Simulation summary

tetragonal ScZrNi₂ (P4/mmm) was studied in MACE-MPA-0 (machine-learned potential), where its VRH shear modulus G equals 39.20 GPa, its VRH-averaged elastic modulus E equals 105.1 GPa, its elastic stiffness constant C11 equals 166.9 GPa, its elastic stiffness constant C12 equals 82.65 GPa, its elastic stiffness constant C13 equals 80.26 GPa and its elastic stiffness constant C33 equals 168.2 GPa.
orthorhombic Sn₂CN₄ (Aea2) (uniaxial [001] strain of +2.4%) was studied in DFT (PBEsol), where its static dielectric constant equals 11.9.
γ-CsPbI₃ (Pnma) (under uniaxial strain of -2.4% in the [100] direction, other dimensions fixed) was studied in hybrid DFT (HSE06), where its calculated bandgap equals 3.22 eV.
hexagonal SrMgAl₄ (P6/mmm) (uniaxial [11-20] strain of -2%) was studied in mBEEF, where its DOS within ~0.2 eV of EF equals 0.400 states/eV per atom.
Within rVV10, Ti2GeSSe5 (P3m1) is found to have an elastic stiffness constant C33 of 41.44 GPa, an elastic stiffness constant C44 of 10.50 GPa and a Poisson's ratio (Voigt–Reuss–Hill average) of 0.280.
RuAl3 (P42/mnm) was studied in B1WC, where its calculated bandgap equals 0.76 eV.
tetragonal MgLaPdSi₂ (I-4m2) was studied in hybrid DFT (HSE06), where its formation energy equals -0.86 eV/atom.
Within HSEsol, tetragonal Ti₂ZrVGe₂ (P-4m2) (ε_biax = -1% in the (001) plane) is found to have a calculated bandgap of 0.00 eV.
Within PET-MAD-S 1.6 (machine-learned potential), orthorhombic CaMgC₃ (Pmn2₁) is found to have a V/N of 14.6 Å³/atom.
cubic InSnSb (F-43m) was studied in PBEsol+D3 (remark: without LO-TO splitting), where its maximum zone-center phonon frequency (no LO-TO splitting) equals 112 1/cm.
orthorhombic Mg₃La₃CuAu₂Zn₃ (Imm2) was studied in DFT (r2SCAN), where its average distance between Au and its 8 nearest neighbours equals 3.070 Å.
SrPbSO6 (P312) was studied in DFT (PBEsol), where its formation energy equals -1.45 eV/atom.